Computed values

Q: What does r²SCAN+rVV10 give for Hg2(H4TeO6)(H6TeO6)·2H2O (P-1)?
A: The shear modulus is 11.5 GPa, the Young's modulus is 29.3 GPa, the Poisson ratio is 0.28, the density is 4.53 g/cm³, the hydrostatic bulk modulus is 19.2 GPa and the universal anisotropy index is 3.2.